DFT results

Task: estimate the hybrid DFT (HSE06) result for thortveitite-type Mn2P2O7 (C2/m, #12) (remark: in its own antiferromagnetic order).
Answer: net magnetic moment 0.00 μB per atom

Q: What does LAK give for CaC2-type CeC2 (remark: in its own antiferromagnetic order)?
A: The net magnetic moment is 0.00 μB per atom.